DFT results

TiN(111) with a full monolayer of O at the next-layer N lattice sites and 1/3 ML H bonded to O, Mo(C6H6)2 adsorbed, 0.93 nm² supercell
functional: RPBE//r2SCAN+rVV10
remark: not checked against measurements; a structure isn't fully relaxed
molecular adsorption energy (negative if bound): 0.12 eV

hydroxylated m-ZrO<sub>2</sub>(-111) slab carrying 4.5 bridging OH per nm², bis(acetylacetonato)dioxomolybdenum adsorbed, 1.33 nm² supercell
functional: transition-state theory on optB88-vdW//r2SCAN+rVV10
remark: not checked against measurements; includes a rearrangement of the surface
E<sub>a</sub>(molecular desorption, 250 °C) in the Arrhenius rate law: 1.92 eV
log10 of the rate coefficient for molecular desorption in s⁻¹ at 150 °C: -1.8
log10 of the rate coefficient for molecular desorption in s⁻¹ at 250 °C: 2.6
log10 of the rate coefficient for molecular desorption in s⁻¹ at 350 °C: 5.6
log10 of the rate coefficient for molecular desorption in s⁻¹ at 450 °C: 7.7